crystal	case	functional	remark	lower limit of log10 of the uptake rate on Ru(0001) over that on SiO2 (150 °C)	lower limit of log10 of the uptake rate on Ru(0001) over that on SiO2 (250 °C)	upper limit of log10 of the uptake rate on Ru(0001) over that on SiO2 (150 °C)	upper limit of log10 of the uptake rate on Ru(0001) over that on SiO2 (250 °C)
bare Ru(0001) versus amorphous SiO2 with 4.1 OH per nm²	initial uptake of bis(cyclopentadienyl)dihydridomolybdenum with no inhibitor, precursor at 10 Pa	transition-state theory on r²SCAN+rVV10 (no better than guessing on published processes)	this method missed its lab check on sticking probabilities; first steps on ideal surfaces, not a film's selectivity; one patch of a glass that a learned potential made; the limits are for a further step that takes 1 s or no time; the slab has a lower form; this approach missed its lab check on selectivity; uptake on Ru(0001) may be too high; uptake on SiO2 may be too high	0.0	4.7	7.5	6.9